First-principles data

When CuAu-ordered In0.5Al0.5As is calculated with DFT (r2SCAN), the r2SCAN electron-phonon coupling constant λ at a doping of 0.05 holes per atom is 0.259, the logarithmic average phonon frequency ω_log at 0.05 holes per atom in r2SCAN is 14.6 meV, the Tc (anisotropic, r2SCAN, 0.05 holes/atom) is 0.0 K and the r2SCAN-calculated critical temperature for superconductivity at a hole doping level of 0.05 per atom is 0.0 K.
We ran DFT (r2SCAN) on Li(C2H3N)(BF4) (space group P21/c, #14) and found that its shear modulus is 5 GPa and its Young modulus is 13 GPa.
We ran Boltzmann equation in the hybrid HSE06 on BaZrTe3 (space group Pnma) (remark: k-mesh untested) and found that its ratio of maximum to minimum directional lattice thermal conductivity at 300 K from the Boltzmann transport equation with HSE06 is 2.92, its lowest directional lattice thermal conductivity at 300 K from the Boltzmann transport equation with HSE06 is 0.68 W/(m K), its HSE06-BTE ⟨κl⟩ at 300 K is 1.17 W/(m K) and its HSE06 mean lattice thermal conductivity κ_lat at 300 K including boundary scattering in 20 nm grains is 0.726 W/(m K).
When SrH2Cl4 (space group Fdd2, #43) is calculated with DFT (r2SCAN), the bulk modulus B is 8 GPa.
When Sr6YRh(BO3)6 (space group R-3, #148) is calculated with hybrid DFT (HSE06), the theoretical smallest direct gap is 4.51 eV, the crystal density is 4.50 g/cc and the decomposition energy (negative if stable) is -10 meV per atom.
We ran Boltzmann equation in PET-MAD, on a structure that the potential relaxed and DFT didn't on SrZnOSe (space group P63mc, #186) (temperature: 300) and found that its ratio of coherences' conductivity κC to total lattice thermal conductivity at 300 K (Boltzmann equation, machine-learned force field) is 1.42 %, its fraction of the scattering of heat-carrying phonons arising from four-phonon (4ph) processes at 300 K in a Boltzmann transport calculation with a machine learning interatomic potential (MLIP) is 9.2 %, its κ-weighted median phonon MFP (MLIP, BTE, 300 K) is 19.5 nm, its MLIP lattice thermal conductivity in the a direction at 300 K from the phonon BTE is 5.95 W/(m K), its κph,b (300 K, MLIP + BTE) is 5.95 W/(m K) and its lattice thermal conductivity along the c axis at 300 K (BTE, MLIP) is 3.54 W/(m K).
When wolframite-type manganese molybdate is calculated with r2SCAN+U+rVV10, the largest atom-resolved magnetic moment is 4.09 μB, the magnetization is 0.00 T and the E(lowest non-FM order) − E(FM) is -7 meV per magnetic atom.
When BaPd2O4 (space group I41/a) is calculated with DFT (r2SCAN), the largest atom-resolved magnetic moment is 0.44 μB, the magnetization is 0.23 T, the absolute DOS spin polarization at EF is 92 % and the E(lowest non-FM order) − E(FM) is 7 meV per magnetic atom.
We ran DFT (r2SCAN) on radium lutetium oxide (Ra3Lu4O9) (space group R-3, #148) and found that its shear modulus is 60 GPa and its Young modulus is 155 GPa.
When huntite-type praseodymium aluminum borate is calculated with DFT (r2SCAN), the volume is 9.3 Å³ per atom.
When yttrium gallium nitride (YGa3N4) (space group Cm, #8) is calculated with DFT (r2SCAN), the crystal density is 5.64 g/cc, the decomposition energy (negative if stable) is 219 meV per atom and the E_coh is 4.71 eV atom⁻¹.
Measurements on CuGaGeS4 (tetragonal) find a density of 3.83 g/cm³ (directly measured). We ran DFT (r2SCAN) on CuGaGeS4 (space group I-4) and found that its crystal density is 3.95 g/cc, its decomposition energy (negative if stable) is 16 meV per atom and its E_coh is 3.75 eV atom⁻¹.
We ran hybrid DFT (HSE06) on yttrium gallium telluride (Y2GaTe) (space group R-3m, #166) and found that its crystal density is 5.67 g/cc and its decomposition energy (negative if stable) is 86 meV per atom.
We ran hybrid DFT (HSE06) on InSiS3 (space group P-31m, #162) and found that its theoretical smallest direct gap is 2.91 eV and its theoretical energy gap including spin-orbit interaction is 2.23 eV.
We ran DD-RSH-CAM on thortveitite (scandium disilicate) (space group C2/m, #12) and found that its theoretical bandgap energy is 8.71 eV.
We ran hybrid DFT (HSE06) on ordered Mg0.75Hg0.25S (space group P-43m, #215) and found that its theoretical bandgap energy is 3.02 eV.